BaVF7 [Pa-3] by r2SCAN meta-GGA => shear modulus μ 24 GPa, elastic modulus (E) 63 GPa
CaIrNi [Imma, no. 74] by DFT (PBEsol) => magnetic moment 0.00 μ_B/atom
CsY21B28Cl14 [P-3] by r2SCAN+rVV10 => shear modulus μ 26 GPa, elastic modulus (E) 64 GPa
KSb2Sn2 [C2/m, no. 12] by r2SCAN+rVV10 => average volume per atom 33.3 Å^3/atom
B5C2N5 [Cm, no. 8], (010) surface by r2SCAN meta-GGA => γ_surf 3.75 J/m2
HfLi2Rb2Te4 [C222, no. 21], interstitial Cu atom by r2SCAN+rVV10 (remark: with one Li atom pushed out of its site) => relaxation volume of one Cu interstitial -20.3 Å³
N6Ti2W3 [P6_3/mcm, no. 193], dilute O impurity by r2SCAN meta-GGA => ΔH_sol(O on N site) -1.96 eV, ΔH_sol(O on N site) at saturation 1.59 eV, O_N defect relaxation volume ΔV_rel 0.5 Å³
N3Zr4 [C2/m, no. 12] by r2SCAN meta-GGA => magnetic moment 0.00 μ_B/atom